crystal & symmetry & system & functional & remark & result \\
\hline
hafnium oxide & Pca21 & W_Hf defect & DD-RSH-CAM & spin-orbit coupling matters here, and is left out; less sure for a partly filled d or f shell & transition level ε(2+/+) measured from the VBM 3.53 eV; transition level ε(2+/+) measured down from the CBM 3.57 eV; transition level ε(+/0) measured from the VBM 3.93 eV; transition level ε(+/0) measured down from the CBM 3.17 eV; transition level ε(0/-) measured from the VBM 5.39 eV; transition level ε(0/-) measured down from the CBM 1.71 eV \\
monoclinic zirconia & - & H_i defect, net spin 1 μB at charge 0 and 0 μB at charge -1, in a metastable form at charge -1 & DD-r2SCAN & one charge is never the lowest (negative U) & transition level ε(0/-) measured from the VBM 5.72 eV; transition level ε(0/-) measured down from the CBM 0.29 eV \\
Ag substitutional at the Sn site of freestanding single-layer SnO & - & - & r2SCAN+rVV10 & such values missed their lab check & transition level ε(+/0) measured from the VBM 0.00 eV; transition level ε(+/0) measured down from the CBM 3.41 eV; vacuum-referenced (+1/0) charge transition level -5.85 eV; transition level ε(0/-) measured from the VBM 0.73 eV; transition level ε(0/-) measured down from the CBM 2.69 eV; vacuum-referenced (0/-1) charge transition level -5.12 eV \\
zinc-blende ZnSe & F-43m & Fe_Zn defect & r2SCAN with HSE06 band edges & less sure for a partly filled d or f shell; a charge may not be stable; the host's gap may be too narrow; this method missed its lab check & transition level ε(0/-) measured from the VBM 2.38 eV; transition level ε(0/-) measured down from the CBM 0.04 eV \\
normal spinel magnesium aluminate & - & B_O defect & HSE & the host's gap may be too narrow & transition level ε(3+/2+) measured from the VBM 3.84 eV; transition level ε(3+/2+) measured down from the CBM 3.34 eV; transition level ε(0/-) measured from the VBM 5.33 eV; transition level ε(0/-) measured down from the CBM 1.85 eV; transition level ε(-/2-) measured from the VBM 6.12 eV; transition level ε(-/2-) measured down from the CBM 1.06 eV \\
Re_W in freestanding 1L WSe2 (2H phase, biaxial strain ε = +4%) & - & - & rev-vdW-DF2 & depends on the cell's size; such values missed their lab check & transition level ε(+/0) measured from the VBM 0.61 eV; transition level ε(+/0) measured down from the CBM 0.48 eV; vacuum-referenced (+1/0) charge transition level -4.81 eV; transition level ε(0/-) measured from the VBM 1.30 eV; transition level ε(0/-) measured down from the CBM -0.21 eV; vacuum-referenced (0/-1) charge transition level -4.12 eV \\
tellurium adatom on a free-standing trigonal-prismatic (2H) WS2 monolayer & - & - & dielectric-dependent range-separated hybrid r2SCAN & a charge is only barely stable; such values missed their lab check & transition level ε(0/-) measured from the VBM 2.86 eV; transition level ε(0/-) measured down from the CBM 0.07 eV; vacuum-referenced (0/-1) charge transition level -3.57 eV \\
ferroelectric LiTaO3 & R3c & interstitial Zn & r2SCAN with HSE06 band edges + a polaron self-interaction correction & a lower state may be missing; the host's gap is unsure; the guest may have taken a host atom's site & transition level ε(2+/+) measured from the VBM 4.95 eV; transition level ε(2+/+) measured down from the CBM 0.49 eV \\
carbon & Fd-3m & Ni_C defect & G₀W₀@r2SCAN + r2SCAN relaxation energies & less sure for a partly filled d or f shell; the host's gap may be too narrow; a doubtful quasiparticle; not converged with the cell's size; not checked against measurements & transition level ε(+/0) measured from the VBM 2.01 eV \\
an adatom of C on free-standing monolayer phosphorene & - & - & r2SCAN+rVV10 & the same atoms are lower as another defect; such values missed their lab check & transition level ε(+/0) measured from the VBM -0.27 eV; transition level ε(+/0) measured down from the CBM 1.31 eV; vacuum-referenced (+1/0) charge transition level -5.47 eV; transition level ε(0/-) measured from the VBM 0.80 eV; transition level ε(0/-) measured down from the CBM 0.23 eV; vacuum-referenced (0/-1) charge transition level -4.40 eV \\
sapphire (alumina) & - & Sb_Al defect, in its lowest form at each charge & DD-r2SCAN & not checked against measurements & transition level ε(2+/0) measured from the VBM 5.55 eV; rate of change with pressure of ET − EV for the (+2/0) level 15 meV/GPa; d(EC − ET)/dp, +2/0 level 35 meV/GPa \\
In substitutional at the Se site of freestanding single-layer InSe & - & - & dielectric-dependent range-separated hybrid r2SCAN & the defect holds the carrier little better than the perfect sheet does; the same atoms are lower as another defect; a charge is only barely stable; such values missed their lab check & transition level ε(2+/+) measured from the VBM 0.26 eV; transition level ε(2+/+) measured down from the CBM 2.92 eV; vacuum-referenced (+2/+1) charge transition level -6.69 eV \\
Pd adsorbed on free-standing monolayer 1T-SnS2 & - & - & r2SCAN+rVV10 & such values missed their lab check & transition level ε(2+/+) measured from the VBM -0.09 eV; transition level ε(2+/+) measured down from the CBM 2.04 eV; vacuum-referenced (+2/+1) charge transition level -7.20 eV; transition level ε(+/0) measured from the VBM 0.60 eV; transition level ε(+/0) measured down from the CBM 1.35 eV; vacuum-referenced (+1/0) charge transition level -6.51 eV \\
YAl3N4 & Cm & Ni on Y's site, an ordered alloy & r2SCAN with HSE06 band edges & less sure for a partly filled d or f shell; a charge may not be stable; an unsure finite-size correction; the carriers may be the host's own; the host's gap may be too narrow; this method missed its lab check & transition level ε(4+/3+) measured from the VBM 0.06 eV; transition level ε(4+/3+) measured down from the CBM 3.65 eV \\
diamond cubic silicon & Fd-3m & Pt_Si–Zn_Si pair, net spin 0 μB at charge 0 and 1 μB at charge -1 & DD-r2SCAN & - & transition level ε(0/-) measured from the VBM 0.90 eV; transition level ε(0/-) measured down from the CBM 0.25 eV \\
HfZrO4 & Pc & vacancy of O next to a vacancy of O, an ordered alloy, in its lowest form at each charge & DD-r2SCAN & its two charges lie on unlike sites or axes; not checked against measurements & transition level ε(0/2-) measured from the VBM 5.39 eV; rate of change with pressure of ET − EV for the (0/-2) level 13 meV/GPa; d(EC − ET)/dp, 0/-2 level 1 meV/GPa \\
2H-MoS2 & P63/mmc & F on S's site & DD-RSH-CAM & a charge may not be stable; this method missed its lab check & transition level ε(0/-) measured from the VBM 1.36 eV; transition level ε(0/-) measured down from the CBM 0.10 eV \\
rhodium atom replacing molybdenum in a free-standing 2H-MoTe2 monolayer & - & - & r2SCAN+rVV10 & such values missed their lab check & transition level ε(0/-) measured from the VBM 0.94 eV; transition level ε(0/-) measured down from the CBM 0.23 eV; vacuum-referenced (0/-1) charge transition level -4.13 eV \\
Hf adatom defect in free-standing monolayer h-BN & - & - & r2SCAN+rVV10 + spin-orbit coupling & such values missed their lab check & transition level ε(2+/+) measured from the VBM -1.58 eV; vacuum-referenced (+2/+1) charge transition level -7.62 eV; transition level ε(+/0) measured from the VBM 1.70 eV; vacuum-referenced (+1/0) charge transition level -4.34 eV; transition level ε(0/-) measured from the VBM 4.70 eV; vacuum-referenced (0/-1) charge transition level -1.34 eV \\
β-gallium oxide & - & Mg_Ga defect, on the Ga site with 6 O neighbours at a mean 2.00 Å, net spin 2 μB at charge +1 and 1 μB at charge 0, in a metastable form at charge 0 & DD-r2SCAN & - & transition level ε(+/0) measured from the VBM 1.21 eV; transition level ε(+/0) measured down from the CBM 4.33 eV \\
rhombohedral barium titanate & R3m & C_Ti defect & r2SCAN with HSE06 band edges & the carriers may be the host's own; a charge may not be stable; the host's gap is unsure; the carriers probably lie mostly on the host's atoms & transition level ε(4+/0) measured from the VBM 0.80 eV; transition level ε(4+/0) measured down from the CBM 3.16 eV \\
rutile SnO2 & P42/mnm & Cu on Sn's site, in its lowest form at each charge & r²SCAN & the spin is unsure; not checked against measurements & transition level ε(0/-) measured from the VBM 0.19 eV; rate of change with pressure of ET − EV for the (0/-1) level 2 meV/GPa; d(EC − ET)/dp, 0/-1 level 52 meV/GPa \\
IGZO & P2/m & V_Ga defect, with its cations ordered, net spin 1 μB at charge -2 and 0 μB at charge -3 & HISS & one charge is never the lowest (negative U); the same atoms are lower as another defect; this method missed its lab check & transition level ε(2-/3-) measured from the VBM 2.21 eV; transition level ε(2-/3-) measured down from the CBM 1.84 eV \\
CuAu-I Ga0.5Al0.5As & - & Ti_Ga defect, an ordered alloy & HSE & less sure for a partly filled d or f shell; this method missed its lab check & transition level ε(+/0) measured from the VBM 0.45 eV; transition level ε(+/0) measured down from the CBM 1.39 eV; transition level ε(0/-) measured from the VBM 1.44 eV; transition level ε(0/-) measured down from the CBM 0.41 eV \\
cubic aluminum arsenide & - & Ca_Al defect & HSE & not checked against measurements & transition level ε(+/0) measured from the VBM 0.20 eV; transition level ε(+/0) measured down from the CBM 1.89 eV; transition level ε(0/-) measured from the VBM 0.44 eV; transition level ε(0/-) measured down from the CBM 1.65 eV \\
hexagonal La2O3 & P-3m1 & interstitial H, net spin 1 μB at charge 0 and 0 μB at charge -1, in a metastable form at charge 0 & HSE & one charge is never the lowest (negative U) & transition level ε(0/-) measured from the VBM 1.71 eV; transition level ε(0/-) measured down from the CBM 3.53 eV \\
4H-silicon carbide & - & Na_C defect, on the 2b site with 4 Si neighbours at a mean 1.88 Å & r2SCAN with HSE06 band edges & a lower state may be missing; the host's gap may be too narrow & transition level ε(2+/+) measured from the VBM 1.72 eV; transition level ε(2+/+) measured down from the CBM 1.42 eV \\
disilicon dinitride oxide & Cmc21 & Sn_Si defect, net spin 0 μB at charge 0 and 1 μB at charge -1 & DD-r2SCAN & one charge is never the lowest (negative U) & transition level ε(0/-) measured from the VBM 6.02 eV; transition level ε(0/-) measured down from the CBM 2.02 eV \\
wurtzite aluminum nitride & - & Be_Al–V_Al pair, net spin 2 μB at charge +2 and 1 μB at charge +1 & HISS & the same atoms are lower as another defect; this method missed its lab check & transition level ε(2+/+) measured from the VBM 1.38 eV; transition level ε(2+/+) measured down from the CBM 5.24 eV \\
interstitial O in amorphous In-Ga oxide (In:Ga = 3:1) & - & at a site where it rests at charge 0 as a peroxide ion, with O bonded to Ga at 1.95 Å, In at 2.22 Å, and O bonded to Ga at 1.93 Å, In at 2.33 Å & r²SCAN & a learned potential made the glass; not checked against measurements, and a related check on crystals missed; one site in one model & transition level ε(0/2-) measured from the VBM 0.86 eV \\
wurtzite gallium nitride & P63mc & Cl_i defect & DD-RSH-CAM & a lower state may be missing; this method missed its lab check & transition level ε(+/-) measured from the VBM 3.01 eV; transition level ε(+/-) measured down from the CBM 0.62 eV \\
hydrogen atom replacing selenium in a free-standing 2H-MoSe2 monolayer & - & - & rev-vdW-DF2 & such values missed their lab check & transition level ε(+/0) measured from the VBM 0.34 eV; transition level ε(+/0) measured down from the CBM 1.15 eV; vacuum-referenced (+1/0) charge transition level -5.19 eV; transition level ε(0/-) measured from the VBM 1.26 eV; transition level ε(0/-) measured down from the CBM 0.24 eV; vacuum-referenced (0/-1) charge transition level -4.28 eV \\